formula; space group; method; remark; magnetic moment [μB/atom]
Li7CuFe2O10; #5; r²SCAN; -; 0.00
KBrO3; R3m; GGA-PBE; -; 0.00
Li4CrSe2Br3; P-3m1; r2SCAN+rVV10; the magnetic order is undecided; 0.30
Y7Te8Br5; #8; r2SCAN+rVV10; -; 0.00
KNaFe2O4; #4; GGA-PBE; -; 0.00
Mn4As2Te; #119; r2SCAN+rVV10; -; 0.00
Li2WSiO6; #146; r²SCAN; -; 0.00
half-Heusler CaAuBi; -; GGA-PBE; -; 0.00
NaPd4P2; P42/mnm; r2SCAN+rVV10; -; 0.00
FeScSbO6; #149; GGA-PBE; -; 0.22
NaTi2VSe4; #12; r²SCAN; -; 0.00
RbOH·H2O; P21; HSE06+D3; -; 0.00
NaBiBe4N4; #97; r²SCAN; -; 0.00
Cu3Mn4IrO12; #148; r²SCAN; -; 0.00
SrRh3B2; #191; r²SCAN; -; 0.00
CaAgPb; P63/mmc; r²SCAN; -; 0.00
LiVSb2O7; P-1; r2SCAN+U; -; 0.00
Zr4RhSi4; #12; r²SCAN; -; 0.00
CrB3S6; #176; r²SCAN; -; 0.00
P2NH3S2; #1; r2SCAN+D4; -; 0.00
RbTh2Se6; Immm; r²SCAN; -; 0.00
Sr3Sc2O5Br2; #139; r2SCAN+rVV10; -; 0.00
Ti2TcGa; P4/mmm; r²SCAN; -; 0.00
BaAs2; #7; GGA-PBE; -; 0.00
K2Ag2TiS4; #21; r2SCAN+rVV10; -; 0.00
K2RuCl6; I4/mmm; r2SCAN+rVV10; -; 0.00
U5O13; #10; r2SCAN+rVV10; -; 0.00
Ni3Pd3In2Si; P-62m; r²SCAN; -; 0.00
Na4Sr2O(PO4)2; I4/mmm; r²SCAN; -; 0.00
Ca2Mn3O8; #12; r2SCAN+rVV10; -; 0.00
Li5GeN3; #20; r2SCAN+rVV10; -; 0.00
Li5SiN3; C2/m; GGA-PBE; -; 0.00